Computed values

r2SCAN+rVV10 predicts that a surface Mo atom (bonded to 10 Mo, and to S of the adsorbate; 0.1 Å above the adsorbate-free surface's top heavy atom; one of 2 alike) beside intact adsorbed HexSH on Mo(110) (clean surface) (at a coverage of 0.89/nm²) (remark: at best metastable, as a reacted form is lower) has a shortest bond length Mo-Mo of 2.69 Å, a longest bond length Mo-Mo of 3.17 Å and a bond length Mo-S (to the adsorbate) of 2.44 Å.